Compound  Space group  Case  Method  Remark  Result
GaPt2Sc2  Immm  -  HSE06  -  near-Fermi-level density of states (DOS, window half-width ≈ 0.2 eV) 0.383 states/eV per atom
TiSTe  P2/m  -  r²SCAN+D3(BJ)  -  near-Fermi-level density of states (DOS, window half-width ≈ 0.2 eV) 0.278 states/eV per atom
NiHfAs2  -  (001) film, about 13 Å thick (on the ordered crystal's own axes), with Sb for the outermost As  HSE06  -  near-Fermi-level density of states (DOS, window half-width ≈ 0.2 eV) 0.282 states/eV per atom
Co2Ge2ScZn (11-20) surface  P-3m1  5.9-Å-thick slab  PBEsol  -  near-Fermi-level density of states (DOS, window half-width ≈ 0.2 eV) 0.820 states/eV per atom
SrCaAuAg  F-43m  (110) surface, 5.2 Å film  r²SCAN  doubtful  near-Fermi-level density of states (DOS, window half-width ≈ 0.2 eV) 0.704 states/eV per atom
Ge2Rh2U (100) surface  P4/nmm  4.1-Å-thick slab  r²SCAN  not the ground state  near-Fermi-level density of states (DOS, window half-width ≈ 0.2 eV) 0.608 states/eV per atom; spin polarization ratio near the Fermi energy 36.62 %; max. atomic spin moment ms 2.173 μ_B
Zr4SiC2P  P-6m2  (11-20) surface, 8.4 Å film  HSE12  -  near-Fermi-level density of states (DOS, window half-width ≈ 0.2 eV) 0.203 states/eV per atom
AuSn  -  (110)-cut slab, slab thickness of about 15 Å  PBEsol  -  near-Fermi-level density of states (DOS, window half-width ≈ 0.2 eV) 0.419 states/eV per atom